First-principles data

Task: estimate the r2SCAN on HSE06 geometries result for Cd substituting for Ga neighboring a F interstitial in hexagonal gallium(III) nitride (charge -1, spin 1/2, about C1 symmetry, nucleus: Ga with 4 N at 1.93 to 1.95 Å, 4.54 Å from the atom with the most spin) (remark: the isotropic part lacks core polarization; in a test radical the isotropic part was over 25% off the all-electron value).
Answer: isotropic ⁶⁹Ga hyperfine coupling a 10.7 MHz and axial ⁶⁹Ga hyperfine coupling b (A∥ = a + 2b) 4.93 MHz